Computed values

GGA-PBEsol gives In [Im-3m] (remark: doubtful) an avg. Fermi velocity vF of 15.40 10⁵ m/s.

r²SCAN gives HfPo [P63/mmc] an avg. Fermi velocity vF of 2.289 10⁵ m/s.

MS1 predicts that Ni3Ga [No. 139] has an avg. Fermi velocity vF of 1.688 10⁵ m/s.

r²SCAN gives MgNbPt2 [P4/mmm] (remark: doubtful) an avg. Fermi velocity vF of 6.145 10⁵ m/s.

r2SCAN-L gives WCu3 [Fm-3m] (-1.2% biaxial strain in the (001) plane) an avg. Fermi velocity vF of 3.366 10⁵ m/s, an energy relative to the unstrained structure of 0.607 meV/atom and a ⟨σ∥⟩ (tension positive) of -0.172 GPa.

r2SCAN+SOC gives NiAs-type TiSb [P63/mmc] (remark: doubtful) an avg. Fermi velocity vF of 1.994 10⁵ m/s.

DFT-LDA gives L12 FePd3 (P = 5 GPa) (remark: doubtful) an avg. Fermi velocity vF of 2.475 10⁵ m/s.

HSE predicts that B2 PbS (P = 6 GPa) has an avg. Fermi velocity vF of 5.336 10⁵ m/s.